| crystal | symmetry | system | functional | remark | result |
|---|---|---|---|---|---|
| Al₃B₂InN₆ | P3m1 | - | PET-MAD-S 1.6 (machine-learned potential) | - | c44 84.94 GPa; Poisson's ratio from the Hill-averaged bulk and shear moduli 0.382 |
| intermetallic AuLiGa | F4̄3m | lattice fixed to that of AuZnGa | PBEsol | - | c44 4.44 GPa; Poisson's ratio from the Hill-averaged bulk and shear moduli 0.464; longitudinal wave speed cL in a polycrystal 2.875 km s⁻¹; polycrystalline transverse sound velocity 0.742 km s⁻¹; elastic Debye temperature θD 95.85 K |
| lead calcium fluoride PbCa₂F₆ | P3̄m1 | - | PET-MAD-S 1.6 (machine-learned potential) | - | c44 38.80 GPa |
| HgZnSe2 | P3m1 | - | PBE | doubtful | c44 15.93 GPa; Poisson's ratio from the Hill-averaged bulk and shear moduli 0.340; longitudinal wave speed cL in a polycrystal 3.295 km s⁻¹; polycrystalline transverse sound velocity 1.624 km s⁻¹; elastic Debye temperature θD 180.8 K |
| tungsten rhenium oxide W₂ReO₉ | P3̄m1 | - | PET-OMAD-S (machine-learned potential) | - | c44 212.7 GPa; Poisson's ratio from the Hill-averaged bulk and shear moduli 0.277; longitudinal wave speed cL in a polycrystal 7.530 km s⁻¹; polycrystalline transverse sound velocity 4.181 km s⁻¹; elastic Debye temperature θD 581.1 K |
| calcium lead tin oxide CaPbSn₂O₆ | P4/mmm | - | MACE-MPA-0 (machine-learned potential) | - | c44 71.85 GPa; Poisson's ratio from the Hill-averaged bulk and shear moduli 0.270; longitudinal wave speed cL in a polycrystal 6.030 km s⁻¹; polycrystalline transverse sound velocity 3.387 km s⁻¹; elastic Debye temperature θD 469.4 K |
| scandium indium gallium nitride Sc₂InGa₃N₆ | P31m | - | PET-OMat-S (machine-learned potential) | - | c44 51.85 GPa; Poisson's ratio from the Hill-averaged bulk and shear moduli 0.306; longitudinal wave speed cL in a polycrystal 6.605 km s⁻¹; polycrystalline transverse sound velocity 3.492 km s⁻¹; elastic Debye temperature θD 488.6 K |
| BaSnHf2O6 | P4/mmm | - | MACE-MPA-0 (machine-learned potential) | - | c44 57.00 GPa; Poisson's ratio from the Hill-averaged bulk and shear moduli 0.300; longitudinal wave speed cL in a polycrystal 5.785 km s⁻¹; polycrystalline transverse sound velocity 3.093 km s⁻¹; elastic Debye temperature θD 421.1 K |